With ωB97M-V//r2SCAN+rVV10, we obtain for the reaction MoO2Cl2 → MoO2Cl* + Cl* on monoclinic HfO2(001) (aminated, bridging NH2: 3.8 nm⁻², bridging OH: 3.8 nm⁻²) (1.06 nm² cell) (remark: r2SCAN+rVV10 missed its lab check on barriers; a lower path may exist; the slab has a lower form) an activation energy E_a referenced to the adsorbed state of 0.83 eV and a ΔE‡ relative to the separated reactants of -1.17 eV.
With optB88-vdW//r2SCAN+rVV10, we obtain for the reaction Mo(PhEt)(PhEt·H)* + H2 → MoH(PhEt)(PhEt·H)* + H* (with that H on an atom that held the fragment, and then MoC16H22 leaves to the gas) on amorphous SiO2 surface with an OH density of 4.1 nm⁻² and chemisorbed O-Mo(PhEt)(PhEt·H)* formed when Mo(PhEt)2 reacts at O-H* with H transferred to one ethylbenzene ligand (1.45 nm² cell) (remark: not checked against measurements; a lower path may exist; an approximate top, which may be no true saddle; one patch of a glass that a learned potential made; the precursor's own reaction is doubtful; the saddle covers only part of the step; the slab has a lower form) an activation energy E_a referenced to the adsorbed state of 0.95 eV and a ΔE‡ relative to the separated reactants of 0.85 eV.
With rev-vdW-DF2//r2SCAN+rVV10, we obtain for the reaction Ru(EtCp)(NC4H4) → C11H12NRu* + H* (by C-H scission, on the surface's metal atoms; Ru(EtCp)(NC4H4) = (ethylcyclopentadienyl)(pyrrolyl)ruthenium) at a full inhibitor layer of butanethiol (bound by BuSH → C4H9S* + ½ H2; 5.6 per nm²) on clean TiN(100) surface (1.78 nm² cell) (remark: not checked against measurements; a structure isn't fully relaxed; from a constrained structure, not a true saddle; its electronic state is in doubt; the inhibitors move aside, over an unknown barrier; the reference layer relaxed to a lower form) an activation energy E_a referenced to the adsorbed state of 6.47 eV.
Calculations on the reaction Ru(dmbd)(CO)3 → RuC9H10O3* (in which the surface's Si-N bond parts; Ru(dmbd)(CO)3 = tricarbonyl(2,3-dimethylbutadiene)ruthenium) on amorphous Si3N4 with 4.3 F and 4.3 NH per nm² (1.16 nm² cell) with rev-vdW-DF2//r2SCAN+rVV10 (remark: r2SCAN+rVV10 missed its lab check on barriers; its edge-sharing tetrahedra may be unusually reactive; one patch of a glass that a learned potential made; the slab has a lower form) yield an activation energy E_a referenced to the adsorbed state of 1.95 eV and a ΔE‡ relative to the separated reactants of 1.26 eV.
With HSE06-D3(BJ)//r2SCAN+rVV10, we obtain for the reaction MoOCl4 → MoOCl4 (which only trades Cl with the surface, and is left with no bond to it) on Si(100)-(2×1) with Cl-Si-Si-Cl surface dimers (one Cl per dimer atom) (1.18 nm² cell) (remark: r2SCAN+rVV10 missed its lab check on barriers; the saddle covers only part of the step) an activation energy E_a referenced to the adsorbed state of 1.09 eV and a ΔE‡ relative to the separated reactants of 0.53 eV.
Calculations on the reaction [C2H3O2]* + Hf(NMe2)4 → NMe2* + [C2H3O2]Hf(NMe2)3* (Hf(NMe2)4 = tetrakis(dimethylamido)hafnium) at a full inhibitor layer of acetic acid (bound by AcOH → C2H3O2* + H*; 3.2 per nm²), less one molecule per cell, on bare C54 TiSi2(001) surface (1.57 nm² cell) with rev-vdW-DF2//r2SCAN+rVV10 (remark: not checked against measurements; an unconfirmed saddle; the slab has a lower form) yield an activation energy E_a referenced to the adsorbed state of 1.86 eV.
Calculations on the reaction MeSO3H → CH3O3S* + H* (by C-H scission; MeSO3H = methanesulfonic acid) on clean (0001) surface of ruthenium (1.01 nm² cell) with rev-vdW-DF2//r2SCAN+rVV10 (remark: r2SCAN+rVV10 missed its lab check on barriers; a lower, reacted state exists) yield an activation energy E_a referenced to the adsorbed state of 0.63 eV.
Calculations on the reaction Co(CO)2* + H2 → CoH(CO)2* + H* (with that H on an atom that held the fragment) on amorphous Al2O3 (7.2 OH per nm²) after chemisorption of cyclopentadienylcobalt dicarbonyl as O-Co(CO)2* at O-H* sites with release of CpH (1.11 nm² cell) with optB88-vdW//r2SCAN+rVV10 (remark: not checked against measurements; one patch of a glass that a learned potential made; the slab has a lower form) yield an activation energy E_a referenced to the adsorbed state of 0.91 eV, a ΔE‡ relative to the separated reactants of 0.80 eV and a final-state energy with products adsorbed, relative to reactants at infinite separation of 0.36 eV.
With optB88-vdW//r2SCAN+rVV10, we obtain for the reaction Mo(CO)3(cht·H)* + H2 → MoH(CO)3(cht·H)* + H* (with that H on an atom that held the fragment) on amorphous WO3 with 4.1 OH per nm² (a model of tungsten's native oxide), carrying the product of O-H* + Mo(cht)(CO)3 → O-Mo(CO)3(cht·H)* (1.46 nm² cell) (remark: not checked against measurements; a lower path may exist; an unconfirmed saddle; one patch of a glass that a learned potential made; the precursor's own reaction is doubtful) an activation energy E_a referenced to the adsorbed state of 1.14 eV and a ΔE‡ relative to the separated reactants of 1.00 eV.
Calculations on the reaction Co(iPr-amd)2 → C16H33CoN4* + H* (by C-H scission; Co(iPr-amd)2 = bis(N,N'-diisopropylacetamidinato)cobalt) on clean (111) surface of copper (1.48 nm² cell) with optB88-vdW//r2SCAN+rVV10 (remark: r2SCAN+rVV10 missed its lab check on barriers; a lower, reacted state exists; the adsorbed molecule has a nearly broken bond) yield an activation energy E_a referenced to the adsorbed state of 0.94 eV.